First-principles data

DFT-PBEsol run on Nb (Im-3m, No. 229), in tension along [100], other stresses relaxed (remark: the same calculation in r2SCAN missed its lab check; in r2SCAN an instability sets in before the peak) finished: ideal tensile strength (first maximum of the true stress) = 19.2 GPa
DFT-r2SCAN run on diamond cubic Si, Pd_Si-H_i associate, charge +1, Cs symmetry, local vibrational mode: the 2nd highest of 2, mainly a stretch of Si-H (remark: less sure, as it changed much in a smaller cell) finished: Δω_harm (H→D at the defect) = -375.4 1/cm, ν(H)/ν(D) (harmonic, H → D at the defect) = 1.385, ²⁸Si→³⁰Si isotope shift of the harmonic frequency for one Si atom 1.63 Å from the defect's H = -1.7 1/cm
HSE06 at r2SCAN's lattice run on α-quartz SiO2 (P3221, No. 154), B_Si-S_O associate, charge 0, C1 symmetry finished: interatomic distance d_B–O from the defect B, averaged over 3 adjacent O atoms = 1.374 Å
transition-state theory on rev-vdW-DF2//r2SCAN+rVV10 run on bare W(110), reaction Hf(NO3)4 → HfN4O12* (with its ring open) at a full inhibitor layer of (dimethylamino)trimethylsilane (bound by SiMe3(NMe2) → SiC5H14N* + ½ H2; 2.0 per nm²), 1.48 nm² cell, gas at 10 Pa (remark: not checked against measurements; an upper limit; the inhibitors move aside, over an unknown barrier; with estimated vibrations) finished: log10 of the reactive uptake coefficient at 250 °C = 0.0
DD-r2SCAN run on InGaZnO4 (P2/m, No. 10), F_O-N_O associate, with its cations ordered, in its lowest form at each charge (remark: the supercell may bias an open shell's anisotropy; not checked against measurements) finished: lowest principal value of the elastic dipole tensor for q = +1, EF = E_VBM (positive = expansive) = 4.1 eV, intermediate principal component of the defect elastic dipole in charge state +1, Fermi energy at the valence-band maximum, positive for a defect that expands the host = 4.8 eV, elastic dipole tensor, max. principal value (q = +1, EF at VBM, > 0 for expansion) = 10.6 eV
transition-state theory on r2SCAN+rVV10 run on amorphous Al2O3 with 7.2 OH per 100 Å² of surface, reaction O-[C3H9Si]* + MoO2Cl2 → O-MoOCl2(O[C3H9Si])* at a full inhibitor layer of chlorotrimethylsilane (bound by SiMe3Cl + H* → SiC3H9* + HCl; 2.7 per nm²), 1.11 nm² cell, gas at 10 Pa (remark: not checked against measurements; one patch of a glass that a learned potential made; the slab has a lower form; with estimated vibrations) finished: log10(ν / s⁻¹) of the reaction out of the adsorbed state at 400 °C = 13.2, log10 of the rate constant from the adsorbed state in s⁻¹ at 400 °C = 1.9
r2SCAN+rVV10//rev-vdW-DF2 run on reaction H2* → 2 H* on Ru(0001) precovered with 1.3 dmpd per nm², 1.59 nm² cell, dmpd: 2,4-dimethylpentadienyl (remark: not checked against measurements) finished: ΔE of reaction with adsorbates at infinite separation = -0.65 eV
PBE0-D3(BJ)//ωB97X-D3(BJ) run on gas-phase dissociative ionization e⁻ + SiEtF2 → SiF2⁺ + C2H5 + 2 e⁻ (remark: not checked against measurements) finished: thermochemical threshold Eth(0 K) = 12.36 eV